Relaxed structures from a DFT study of Ge on Al's site next to Mg on Al's site in AlN (P63mc)

They can include metastable forms and reference structures, such as a clean host or a free molecule. Learned potentials proposed many of the starting structures, and made any amorphous part.

A periodic cell (Al148GeMgN150, charge +1, net moment 1 μB), relaxed in HSE06:
300
Lattice="15.5237 0 0 -7.7618 13.4439 0 0 0 14.9044" pbc="T T T"
Al 0.007 1.802 0.001
Al 3.104 1.794 -0.001
Al 6.201 1.798 -0.001
Al 9.288 1.812 0.007
Al 12.44 1.808 0.007
Al 4.656 4.482 -0.001
Al 10.865 4.488 0
Al 3.1 7.16 0.001
Al 6.212 7.166 0.001
Al 1.55 9.833 0.007
Al 4.654 9.812 0.022
Al -1.559 9.857 0
Al 7.764 9.858 0.003
Al -6.204 12.548 0
Al -0.03 12.561 0.007
Ge 3.081 12.562 0.015
Al 6.249 12.575 0.022
N 0.013 1.817 1.896
N 3.107 1.795 1.895
N 6.207 1.794 1.895
N 9.3 1.813 1.895
N 12.416 1.794 1.898
N -1.555 4.484 1.895
N 1.552 4.482 1.894
N 4.657 4.478 1.895
N 7.761 4.481 1.893
N 10.866 4.484 1.897
N 3.09 7.147 1.896
N 6.221 7.148 1.896
N -3.106 7.171 1.895
N -0.003 7.171 1.895
N 9.316 7.17 1.896
N 4.653 9.733 1.886
N -4.655 9.858 1.896
N -1.555 9.859 1.897
N 1.55 9.861 1.898
N 7.763 9.859 1.901
N -6.184 12.549 1.896
N -3.104 12.549 1.893
N -0.025 12.55 1.895
N 2.989 12.615 1.86
N 6.316 12.615 1.886
Mg 4.67 11.644 2.408
Al 1.556 0.899 2.479
Al 4.655 0.897 2.482
Al 7.753 0.902 2.485
Al 10.848 0.938 2.488
Al 13.995 0.917 2.483
Al 0.003 3.597 2.484
Al 3.104 3.586 2.481
Al 6.208 3.587 2.482
Al 9.309 3.6 2.486
Al 12.419 3.594 2.485
Al -1.556 6.276 2.482
Al 1.544 6.266 2.484
Al 4.657 6.27 2.479
Al 7.768 6.268 2.483
Al 10.868 6.277 2.483
Al 3.099 8.932 2.483
Al 6.216 8.937 2.48
Al -3.107 8.96 2.483
Al -0.007 8.958 2.485
Al 9.316 8.962 2.483
Al -4.648 11.649 2.483
Al -1.568 11.648 2.486
Al 1.507 11.647 2.488
Al 7.788 11.659 2.48
N 1.553 0.897 4.381
N 4.658 0.896 4.38
N 7.762 0.896 4.382
N 10.863 0.899 4.38
N 13.976 0.909 4.386
N -0.001 3.592 4.382
N 3.104 3.586 4.38
N 6.21 3.585 4.38
N 9.315 3.588 4.382
N 12.418 3.585 4.382
N -1.554 6.275 4.38
N 1.547 6.272 4.382
N 4.657 6.274 4.381
N 7.767 6.27 4.382
N 10.868 6.274 4.381
N -3.104 8.962 4.381
N -0.001 8.964 4.382
N 3.096 8.953 4.386
N 6.218 8.952 4.385
N 9.317 8.961 4.382
N -4.651 11.649 4.382
N -1.554 11.65 4.382
N 7.776 11.65 4.385
N 1.548 11.653 4.38
N 4.659 11.65 4.605
Al 0.01 1.806 4.969
Al 3.106 1.794 4.966
Al 6.206 1.795 4.968
Al 9.305 1.804 4.972
Al 12.422 1.8 4.972
Al -1.552 4.485 4.968
Al 1.553 4.481 4.969
Al 4.656 4.479 4.966
Al 7.761 4.481 4.97
Al 10.867 4.485 4.969
Al -3.105 7.171 4.968
Al -0.003 7.169 4.968
Al 3.098 7.155 4.969
Al 6.216 7.156 4.968
Al 9.317 7.169 4.968
Al 4.659 9.778 4.986
Al -4.655 9.858 4.968
Al -1.556 9.857 4.969
Al 1.548 9.853 4.973
Al 7.769 9.855 4.969
Al -6.194 12.55 4.968
Al -3.105 12.549 4.97
Al -0.015 12.551 4.972
Al 3.041 12.585 5.003
Al 6.281 12.587 4.986
N 0.001 1.794 6.867
N 3.105 1.793 6.864
N 6.21 1.793 6.865
N 9.315 1.793 6.868
N 12.417 1.793 6.869
N -1.553 4.482 6.866
N 1.553 4.481 6.866
N 4.657 4.481 6.864
N 7.761 4.48 6.866
N 10.866 4.482 6.866
N -3.105 7.171 6.865
N -0.001 7.171 6.866
N 3.104 7.169 6.867
N 6.21 7.169 6.866
N 9.314 7.17 6.865
N -4.657 9.86 6.865
N -1.553 9.86 6.866
N 1.551 9.86 6.869
N 4.657 9.855 6.877
N 7.763 9.859 6.867
N -6.208 12.549 6.866
N -3.104 12.549 6.866
N 0 12.548 6.868
N 3.101 12.55 6.885
N 6.212 12.55 6.876
Al 1.555 0.898 7.452
Al 4.656 0.898 7.452
Al 7.758 0.899 7.453
Al 10.866 0.911 7.464
Al 13.973 0.909 7.459
Al 0.001 3.589 7.453
Al 3.105 3.585 7.451
Al 6.208 3.586 7.452
Al 9.313 3.59 7.453
Al 12.419 3.591 7.452
Al -1.554 6.275 7.452
Al 1.55 6.272 7.453
Al 4.657 6.271 7.452
Al 7.764 6.272 7.452
Al 10.867 6.276 7.451
Al -3.106 8.962 7.451
Al -0.005 8.96 7.452
Al 3.095 8.955 7.459
Al 6.221 8.955 7.458
Al 9.318 8.961 7.451
Al 1.539 11.645 7.464
Al 4.661 11.65 7.459
Al 7.775 11.646 7.458
Al -4.655 11.651 7.452
Al -1.557 11.651 7.453
N 1.552 0.897 9.349
N 4.656 0.897 9.349
N -0.001 3.586 9.349
N 3.104 3.586 9.348
N 6.209 3.586 9.349
N 12.418 3.586 9.35
N -1.553 6.275 9.349
N 1.551 6.275 9.349
N 4.657 6.274 9.349
N 7.761 6.275 9.349
N 10.866 6.275 9.348
N -3.106 8.963 9.348
N -0.001 8.963 9.35
N 9.314 8.963 9.348
N -4.658 11.652 9.349
N 7.761 0.897 9.351
N 10.866 0.897 9.359
N 13.971 0.896 9.354
N 9.314 3.586 9.35
N 3.105 8.963 9.354
N 6.208 8.963 9.353
N -1.553 11.652 9.35
N 1.551 11.652 9.359
N 4.658 11.651 9.354
N 7.761 11.653 9.353
Al 0.004 1.796 9.935
Al 3.104 1.794 9.935
Al 6.205 1.795 9.935
Al 9.308 1.798 9.934
Al 12.422 1.799 9.935
Al -1.552 4.484 9.935
Al 1.553 4.481 9.934
Al 4.656 4.481 9.935
Al 7.759 4.483 9.934
Al 10.866 4.485 9.934
Al -3.106 7.171 9.934
Al -0.002 7.169 9.935
Al 3.104 7.165 9.935
Al 6.209 7.167 9.936
Al 9.314 7.171 9.935
Al -4.658 9.859 9.935
Al -1.556 9.858 9.934
Al 1.549 9.853 9.935
Al 4.658 9.857 9.94
Al 7.764 9.858 9.936
Al -3.107 12.549 9.934
Al 3.106 12.547 9.932
Al 6.212 12.548 9.94
Al -6.207 12.55 9.936
Al -0.007 12.551 9.934
N 0 1.793 11.832
N 3.104 1.793 11.833
N 6.208 1.793 11.833
N 9.312 1.794 11.835
N 12.418 1.795 11.835
N -1.554 4.482 11.832
N 1.552 4.482 11.831
N 4.656 4.482 11.833
N 7.76 4.482 11.832
N 10.866 4.483 11.832
N -3.106 7.171 11.832
N -0.001 7.171 11.832
N 3.104 7.17 11.832
N 6.208 7.171 11.832
N 9.313 7.171 11.832
N -4.659 9.859 11.832
N -1.554 9.859 11.832
N 1.55 9.859 11.835
N 4.656 9.864 11.843
N 7.761 9.86 11.832
N -6.211 12.549 11.832
N -3.106 12.549 11.832
N -0.002 12.549 11.835
N 3.106 12.547 11.838
N 6.205 12.547 11.843
Al 1.553 0.897 12.419
Al 4.654 0.897 12.417
Al 7.756 0.9 12.416
Al 10.865 0.902 12.383
Al 13.975 0.902 12.416
Al 0 3.588 12.417
Al 3.104 3.586 12.418
Al 6.207 3.587 12.417
Al 9.313 3.592 12.414
Al 12.418 3.592 12.416
Al -1.555 6.275 12.417
Al 1.55 6.273 12.417
Al 4.657 6.273 12.419
Al 7.762 6.275 12.417
Al 10.865 6.277 12.417
Al -3.108 8.962 12.417
Al -0.006 8.96 12.416
Al 3.102 8.957 12.416
Al 6.213 8.96 12.417
Al 9.315 8.963 12.419
Al -1.559 11.65 12.414
Al 1.547 11.65 12.383
Al 7.766 11.65 12.417
Al -4.658 11.651 12.417
Al 4.658 11.651 12.409
N 1.551 0.896 14.317
N 4.657 0.896 14.315
N 7.762 0.897 14.317
N 10.863 0.884 14.31
N 13.97 0.906 14.312
N -0.003 3.589 14.313
N 3.104 3.586 14.316
N 6.21 3.586 14.315
N 9.317 3.584 14.312
N 12.413 3.583 14.315
N -1.555 6.276 14.315
N 1.548 6.275 14.313
N 4.657 6.276 14.317
N 7.764 6.274 14.313
N 10.866 6.275 14.315
N -3.106 8.963 14.315
N -0.001 8.969 14.315
N 3.096 8.96 14.312
N 6.211 8.966 14.312
N 9.313 8.963 14.317
N -4.656 11.65 14.313
N -1.55 11.649 14.312
N 7.76 11.649 14.312
N 1.561 11.661 14.31
N 4.632 11.666 14.355
Al -1.552 4.485 14.901
Al 1.551 4.482 14.902
Al 7.76 4.485 14.901
Al -3.107 7.172 14.902
Al -0.003 7.168 14.901
Al 9.314 7.171 14.903
Al -4.658 9.859 14.903
Al -3.109 12.548 14.901

A periodic cell (Al148GeMgN150), relaxed in HSE06:
300
Lattice="15.5237 0 0 -7.7618 13.4439 0 0 0 14.9044" pbc="T T T"
Al 0 1.791 0
Al 3.105 1.793 -0.001
Al 6.208 1.792 0
Al 9.312 1.791 -0.001
Al 12.418 1.79 0
Al -1.552 4.478 -0.001
Al 1.553 4.482 -0.001
Al 4.656 4.481 0
Al 7.759 4.48 0
Al 3.104 7.172 0
Al 6.207 7.171 0
Al 9.309 7.172 -0.001
Al -1.549 9.864 0.01
Al 4.656 9.86 -0.001
Al 7.759 9.861 0
Al -6.21 12.549 0
Al 3.103 12.547 0
Al 6.208 12.547 0
N -0.001 1.793 1.898
N 3.102 1.795 1.895
N 6.209 1.793 1.897
N 9.316 1.795 1.895
N 12.419 1.793 1.898
N -1.553 4.48 1.902
N 1.552 4.479 1.895
N 4.656 4.482 1.898
N 7.761 4.481 1.898
N 10.865 4.479 1.899
N -3.107 7.161 1.884
N -0.001 7.16 1.885
N 3.103 7.171 1.899
N 6.209 7.171 1.899
N 9.313 7.17 1.903
N -4.664 9.862 1.889
N -1.553 9.86 1.914
N 1.561 9.864 1.882
N 4.659 9.86 1.895
N 7.759 9.86 1.897
N -6.212 12.549 1.898
N 3.107 12.549 1.897
N 6.209 12.548 1.898
N -3.114 12.555 1.881
N 0.009 12.554 1.88
Al -1.551 6.276 2.447
Al 1.554 0.897 2.483
Al 4.654 0.896 2.485
Al 7.762 0.895 2.485
Al 10.865 0.894 2.483
Al 13.971 0.895 2.483
Al 0.003 3.583 2.481
Al 3.104 3.584 2.483
Al 6.207 3.583 2.484
Al 9.31 3.582 2.481
Al 12.418 3.58 2.481
Al 1.552 6.272 2.483
Al 4.654 6.274 2.484
Al 7.757 6.272 2.481
Al 10.865 6.271 2.451
Al -3.115 8.958 2.458
Al 0.018 8.958 2.492
Al 3.104 8.967 2.485
Al 6.207 8.965 2.484
Al 9.31 8.968 2.483
Al -4.653 11.655 2.479
Al -1.552 11.676 2.491
Al 1.549 11.651 2.482
Al 4.656 11.652 2.484
Al 7.761 11.653 2.483
N -3.217 8.878 4.343
N 0.11 8.899 4.342
N -1.556 11.786 4.34
N 1.55 0.898 4.382
N 4.642 0.921 4.381
N 7.774 0.923 4.381
N 10.869 0.899 4.382
N 13.972 0.898 4.381
N -0.005 3.589 4.382
N 3.102 3.586 4.381
N 6.209 3.589 4.382
N 9.316 3.593 4.381
N 12.419 3.584 4.383
N 1.556 6.25 4.381
N -1.577 6.282 4.382
N 4.658 6.272 4.381
N 7.764 6.271 4.381
N 10.871 6.259 4.384
N 3.13 8.963 4.381
N 6.21 8.962 4.382
N 9.291 8.962 4.383
N -4.654 11.646 4.38
N 1.553 11.654 4.38
N 4.66 11.654 4.382
N 7.761 11.653 4.382
Al 0 1.79 4.968
Al 3.1 1.799 4.97
Al 6.208 1.792 4.964
Al 9.317 1.796 4.969
Al 12.42 1.785 4.969
Al -1.554 4.46 4.975
Al 1.556 4.474 4.972
Al 4.655 4.481 4.967
Al 7.757 4.479 4.969
Al 10.864 4.45 4.978
Ge -3.122 7.17 4.966
Al 0.036 7.185 4.97
Al 3.104 7.172 4.963
Al 6.205 7.171 4.966
Al 9.29 7.182 4.972
Al -4.686 9.859 4.972
Mg -1.532 9.879 4.958
Al 1.563 9.85 4.961
Al 4.662 9.861 4.969
Al 7.75 9.864 4.97
Al -6.206 12.548 4.966
Al 3.101 12.546 4.967
Al 6.209 12.549 4.968
Al -3.096 12.567 4.963
Al -0.007 12.565 4.96
N -3.11 7.165 6.849
N -0.002 1.794 6.865
N 3.101 1.796 6.869
N 6.209 1.795 6.865
N 9.317 1.797 6.867
N 12.419 1.794 6.866
N -1.556 4.484 6.866
N 1.55 4.479 6.869
N 4.656 4.482 6.866
N 7.762 4.483 6.867
N 10.867 4.482 6.868
N -0.002 7.165 6.868
N 3.103 7.17 6.864
N 6.21 7.171 6.865
N 9.316 7.169 6.865
N -4.662 9.855 6.868
N 1.556 9.858 6.868
N 4.66 9.86 6.868
N 7.76 9.859 6.868
N -6.21 12.547 6.865
N 3.106 12.549 6.866
N 6.21 12.549 6.866
N -3.108 12.553 6.869
N 0.002 12.553 6.868
N -1.555 9.857 6.998
Al 1.548 11.65 7.448
Al 1.552 0.896 7.452
Al 4.656 0.897 7.451
Al 7.761 0.895 7.45
Al 10.865 0.894 7.452
Al 13.971 0.895 7.453
Al 0.003 3.582 7.455
Al 3.105 3.585 7.455
Al 6.207 3.584 7.451
Al 9.309 3.582 7.457
Al 12.419 3.581 7.459
Al -1.531 6.267 7.465
Al 1.555 6.274 7.454
Al 4.655 6.274 7.45
Al 7.756 6.273 7.454
Al 10.845 6.262 7.468
Al -3.1 8.993 7.481
Al -0.003 8.97 7.466
Al 3.103 8.965 7.451
Al 6.207 8.964 7.454
Al 9.31 8.966 7.458
Al -4.654 11.655 7.451
Al -1.552 11.65 7.463
Al 4.656 11.652 7.452
Al 7.761 11.653 7.452
N 1.55 0.897 9.35
N 7.763 0.902 9.35
N 6.209 3.588 9.349
N 4.657 6.274 9.349
N 4.658 11.652 9.35
N 4.654 0.901 9.351
N 10.867 0.898 9.35
N 13.971 0.897 9.35
N -0.003 3.586 9.351
N 3.104 3.587 9.351
N 9.315 3.588 9.352
N 12.418 3.586 9.353
N -1.56 6.277 9.352
N 1.552 6.271 9.351
N 7.763 6.275 9.35
N 10.868 6.274 9.352
N -3.123 8.947 9.37
N 0.014 8.953 9.37
N 3.108 8.962 9.35
N 6.21 8.962 9.351
N 9.31 8.961 9.353
N -4.658 11.649 9.352
N -1.554 11.668 9.369
N 1.552 11.652 9.351
N 7.761 11.652 9.35
Al -0.001 1.792 9.938
Al 3.104 1.794 9.936
Al 6.209 1.793 9.934
Al 9.314 1.793 9.936
Al 12.418 1.79 9.939
Al -1.554 4.48 9.941
Al 1.553 4.481 9.937
Al 4.657 4.482 9.936
Al 7.76 4.482 9.938
Al 10.866 4.478 9.943
Al 0.004 7.171 9.944
Al 3.105 7.171 9.935
Al 6.208 7.171 9.937
Al 9.311 7.172 9.942
Al -4.664 9.859 9.946
Al -1.55 9.861 9.911
Al 1.557 9.859 9.939
Al 4.657 9.86 9.935
Al 7.758 9.86 9.938
Al -6.21 12.548 9.935
Al 3.104 12.547 9.934
Al 6.209 12.548 9.936
Al -3.106 12.552 9.939
Al 0.001 12.552 9.938
Al -3.108 7.169 9.959
N -0.001 1.793 11.835
N 3.102 1.794 11.833
N 6.209 1.795 11.832
N 9.315 1.795 11.834
N 12.419 1.793 11.835
N -1.554 4.481 11.836
N 1.551 4.481 11.834
N 4.657 4.482 11.834
N 7.761 4.482 11.835
N 10.866 4.482 11.838
N -3.107 7.166 11.849
N -0.002 7.166 11.84
N 3.105 7.17 11.832
N 6.209 7.17 11.835
N 9.313 7.169 11.837
N -4.661 9.859 11.841
N -1.554 9.858 11.823
N 1.555 9.86 11.836
N 4.658 9.86 11.833
N 7.761 9.859 11.835
N -6.212 12.549 11.833
N 3.107 12.55 11.831
N 6.209 12.549 11.834
N -3.109 12.551 11.837
N 0.002 12.551 11.836
Al 1.552 0.897 12.42
Al 4.656 0.899 12.418
Al 7.761 0.898 12.418
Al 10.866 0.896 12.42
Al 13.971 0.896 12.421
Al 0.001 3.584 12.421
Al 3.104 3.585 12.42
Al 6.208 3.585 12.42
Al 9.312 3.584 12.421
Al 12.418 3.584 12.423
Al -1.551 6.271 12.425
Al 1.554 6.273 12.42
Al 4.656 6.274 12.421
Al 7.759 6.274 12.422
Al 10.862 6.272 12.427
Al -3.102 8.968 12.419
Al -0.003 8.966 12.414
Al 3.105 8.963 12.419
Al 6.208 8.963 12.42
Al 9.311 8.964 12.423
Al -4.659 11.655 12.42
Al -1.553 11.65 12.412
Al 1.554 11.653 12.417
Al 4.656 11.652 12.419
Al 7.761 11.653 12.42
N 1.551 0.897 14.317
N 4.656 0.9 14.313
N 7.761 0.9 14.314
N 10.866 0.897 14.317
N 13.971 0.897 14.319
N -0.001 3.584 14.319
N 3.104 3.586 14.317
N 6.208 3.586 14.318
N 9.313 3.585 14.319
N 12.418 3.584 14.321
N -1.552 6.27 14.32
N 1.555 6.273 14.316
N 4.656 6.274 14.319
N 7.76 6.274 14.321
N 10.862 6.272 14.324
N -3.104 8.965 14.321
N -0.002 8.964 14.315
N 3.107 8.961 14.314
N 6.209 8.963 14.318
N 9.311 8.962 14.319
N -4.661 11.653 14.314
N -1.553 11.651 14.313
N 1.555 11.654 14.311
N 4.657 11.652 14.317
N 7.761 11.652 14.318
Al 10.864 4.477 14.902
Al -3.105 7.171 14.89
Al 0.003 7.172 14.896
Al -4.66 9.864 14.898
Al 1.554 9.862 14.897
Al 0.001 12.549 14.897
Al -3.106 12.55 14.897

A periodic cell (Al148GeMgN150, charge -2), relaxed in HSE06:
300
Lattice="15.5237 0 0 -7.7618 13.4439 0 0 0 14.9044" pbc="T T T"
Al -0.012 1.787 0.001
Al 3.108 1.79 0.004
Al -1.552 4.48 0.002
Al 1.55 4.481 0.005
Al 4.653 4.485 0.006
Al 10.872 4.481 0.002
Al -3.105 7.166 0.007
Al 0.004 7.182 0.001
Al 3.108 7.174 0.005
Al 6.209 7.17 0.001
Al 9.315 7.17 0.003
Al -4.654 9.861 0.001
Al 7.759 9.863 -0.001
Al -6.216 12.549 0.004
Ge 3.155 12.552 0.059
N -0.012 1.788 1.902
N 3.102 1.793 1.903
N 6.215 1.793 1.906
N 9.331 1.785 1.899
N 12.4 1.781 1.9
N -1.553 4.479 1.899
N 1.55 4.481 1.903
N 4.653 4.484 1.905
N 7.761 4.481 1.898
N 10.868 4.482 1.903
N -3.106 7.167 1.905
N 0 7.17 1.899
N 3.104 7.178 1.906
N 6.207 7.171 1.899
N 9.314 7.17 1.902
N -4.659 9.858 1.902
N -1.556 9.854 1.907
N 1.553 9.874 1.909
N 4.655 9.878 1.894
N 7.76 9.86 1.9
N -6.217 12.549 1.901
N -3.112 12.548 1.903
N 6.191 12.538 1.901
N 0.007 12.537 2.047
Al 1.547 0.896 2.484
Al 4.664 0.893 2.482
Al 7.777 0.879 2.506
Al 13.949 0.885 2.49
Al -0.004 3.581 2.485
Al 3.104 3.584 2.487
Al 6.211 3.58 2.483
Al 9.315 3.574 2.484
Al 12.416 3.575 2.486
Al -1.552 6.273 2.485
Al 1.552 6.278 2.485
Al 4.655 6.278 2.486
Al 7.76 6.272 2.483
Al 10.866 6.271 2.488
Al -3.103 8.964 2.487
Al 0.003 8.97 2.486
Al 3.102 8.985 2.493
Al 6.201 8.969 2.485
Al 9.312 8.964 2.485
Al -4.658 11.654 2.484
Al -1.548 11.657 2.501
Al 7.752 11.655 2.488
Al 10.857 0.896 2.6
Al 4.652 11.651 2.597
Al 1.513 11.638 2.652
N 3.082 12.536 2.805
N 1.553 0.899 4.383
N 4.651 0.899 4.386
N 7.758 0.917 4.418
N 13.973 0.898 4.393
N 0.002 3.587 4.384
N 3.103 3.586 4.385
N 6.203 3.592 4.384
N 9.3 3.612 4.385
N 12.433 3.608 4.384
N -1.554 6.273 4.383
N 1.551 6.269 4.385
N 4.657 6.271 4.385
N 7.762 6.276 4.381
N 10.865 6.277 4.386
N -0.015 8.936 4.389
N 6.221 8.939 4.383
N -3.111 8.957 4.387
N 3.106 8.957 4.397
N 9.314 8.961 4.384
N -4.664 11.65 4.383
N -1.599 11.642 4.408
N 7.786 11.652 4.385
N 10.865 1.036 4.512
N 4.778 11.581 4.508
N 1.437 11.57 4.558
Al 3.1 12.544 4.763
Al 0.001 1.793 4.968
Al 3.104 1.794 4.969
Al 6.205 1.798 4.973
Al 9.296 1.829 5.014
Al 12.434 1.825 5.007
Al -1.548 4.488 4.97
Al 1.552 4.48 4.971
Al 4.654 4.481 4.97
Al 7.755 4.489 4.968
Al 10.866 4.48 4.965
Al -3.106 7.169 4.969
Al -0.006 7.16 4.971
Al 3.104 7.166 4.969
Al 6.213 7.162 4.97
Al 9.313 7.17 4.968
Al 1.531 9.816 5.023
Al 4.676 9.828 5.008
Al -4.659 9.859 4.968
Al -1.555 9.857 4.973
Al 7.759 9.859 4.965
Al -6.203 12.549 4.969
Al -3.121 12.548 4.976
Al -0.047 12.549 4.992
Al 6.245 12.546 5.007
N 3.108 12.549 6.809
N 0.012 1.8 6.865
N 3.101 1.796 6.867
N 6.192 1.804 6.87
N 9.29 1.815 6.902
N 12.447 1.814 6.894
N -1.547 4.487 6.869
N 1.553 4.48 6.869
N 4.654 4.482 6.869
N 7.756 4.489 6.867
N 10.867 4.486 6.865
N -3.105 7.169 6.869
N -0.003 7.159 6.87
N 3.105 7.154 6.867
N 6.211 7.163 6.869
N 9.313 7.17 6.869
N 1.549 9.818 6.908
N 4.661 9.825 6.896
N -4.659 9.859 6.868
N -1.557 9.853 6.873
N 7.765 9.857 6.866
N -6.204 12.55 6.869
N -3.118 12.551 6.875
N -0.035 12.563 6.891
N 6.24 12.561 6.895
Al 10.867 0.887 7.388
Al 1.556 11.658 7.379
Al 4.648 11.657 7.39
Al 1.554 0.897 7.455
Al 4.652 0.898 7.455
Al 7.745 0.902 7.457
Al 13.985 0.905 7.458
Al 0.001 3.587 7.456
Al 3.104 3.585 7.456
Al 6.207 3.589 7.455
Al 9.311 3.598 7.459
Al 12.421 3.596 7.459
Al -1.553 6.274 7.459
Al 1.551 6.271 7.457
Al 4.658 6.271 7.456
Al 7.762 6.274 7.458
Al 10.866 6.275 7.454
Al 3.106 8.944 7.463
Al -3.107 8.962 7.455
Al -0.01 8.951 7.464
Al 6.217 8.955 7.46
Al 9.315 8.963 7.455
Al 7.772 11.649 7.459
Al -4.659 11.651 7.459
Al -1.562 11.651 7.458
N 4.651 0.899 9.349
N 7.748 0.901 9.344
N 10.87 0.907 9.304
N 13.986 0.905 9.343
N 9.313 3.605 9.347
N 12.42 3.602 9.349
N 3.107 8.946 9.346
N 1.546 11.65 9.305
N 4.667 11.646 9.307
N 7.776 11.644 9.349
N 1.554 0.897 9.354
N 0.001 3.588 9.355
N 3.104 3.586 9.354
N 6.208 3.591 9.351
N -1.553 6.275 9.357
N 1.551 6.272 9.355
N 4.658 6.272 9.354
N 7.763 6.275 9.356
N 10.867 6.278 9.352
N -3.11 8.96 9.351
N -0.012 8.952 9.351
N 6.224 8.954 9.351
N 9.317 8.961 9.354
N -4.659 11.649 9.354
N -1.563 11.646 9.352
Al 0.003 1.794 9.943
Al 3.106 1.792 9.944
Al 6.206 1.794 9.938
Al 9.313 1.796 9.893
Al 12.421 1.796 9.9
Al -1.552 4.484 9.944
Al 1.553 4.482 9.944
Al 4.658 4.481 9.943
Al 7.761 4.482 9.945
Al 10.866 4.485 9.941
Al -3.105 7.172 9.943
Al 0 7.171 9.947
Al 3.105 7.168 9.944
Al 6.21 7.169 9.944
Al 9.315 7.171 9.942
Al -4.656 9.86 9.944
Al -1.555 9.858 9.94
Al 1.551 9.86 9.9
Al 4.658 9.856 9.901
Al 7.766 9.858 9.942
Al -6.207 12.547 9.944
Al -3.105 12.549 9.94
Al 0.001 12.547 9.92
Al 3.106 12.55 9.863
Al 6.213 12.549 9.899
N 3.122 12.557 11.745
N 0.005 1.796 11.838
N 3.103 1.795 11.84
N 6.197 1.8 11.823
N 9.308 1.808 11.773
N 12.437 1.804 11.789
N -1.55 4.484 11.84
N 1.552 4.482 11.84
N 4.655 4.483 11.838
N 7.76 4.483 11.84
N 10.869 4.485 11.835
N -3.105 7.169 11.838
N 0.001 7.169 11.842
N 3.105 7.164 11.838
N 6.211 7.168 11.839
N 9.315 7.171 11.84
N 1.556 9.843 11.786
N 4.658 9.841 11.789
N -4.656 9.859 11.841
N -1.552 9.85 11.826
N 7.764 9.859 11.838
N -6.208 12.549 11.838
N -3.112 12.553 11.827
N -0.001 12.552 11.816
N 6.228 12.557 11.787
Al 10.864 0.906 12.33
Al 4.666 11.649 12.332
Al 1.553 0.896 12.427
Al 4.662 0.895 12.427
Al 7.769 0.911 12.416
Al 13.965 0.893 12.402
Al 0 3.585 12.426
Al 3.105 3.585 12.427
Al 6.209 3.582 12.429
Al 9.317 3.575 12.42
Al 12.418 3.577 12.419
Al -1.551 6.277 12.428
Al 1.554 6.276 12.428
Al 4.656 6.274 12.428
Al 7.762 6.273 12.428
Al 10.869 6.272 12.428
Al -3.098 8.965 12.431
Al 0.01 8.976 12.419
Al 3.104 8.97 12.408
Al 6.203 8.968 12.418
Al 9.315 8.965 12.428
Al -1.553 11.649 12.432
Al -4.653 11.655 12.43
Al 1.58 11.651 12.357
Al 7.755 11.657 12.419
N 10.864 0.974 14.181
N 1.682 11.584 14.19
N 4.749 11.605 14.18
N 1.548 0.9 14.324
N 4.656 0.9 14.324
N 13.965 0.893 14.308
N 7.768 1.025 14.269
N 0 3.584 14.323
N 3.101 3.586 14.324
N 6.195 3.607 14.324
N 9.325 3.613 14.317
N 12.426 3.587 14.319
N -1.548 6.275 14.325
N 1.554 6.272 14.325
N 4.656 6.273 14.324
N 7.763 6.277 14.323
N 10.869 6.275 14.324
N -3.113 8.943 14.325
N 3.121 8.945 14.311
N 0.012 8.97 14.32
N 6.215 8.955 14.317
N 9.314 8.962 14.324
N -1.65 11.593 14.283
N -4.679 11.653 14.324
N 7.765 11.655 14.319
Al 6.227 1.8 14.901
Al 9.318 1.801 14.886
Al 12.398 1.779 14.897
Al 7.763 4.479 14.902
Al -1.559 9.866 14.903
Al 1.582 9.881 14.9
Al 4.661 9.87 14.89
Al -3.102 12.535 14.901
Mg 0.037 12.545 14.901
Al 6.197 12.54 14.899
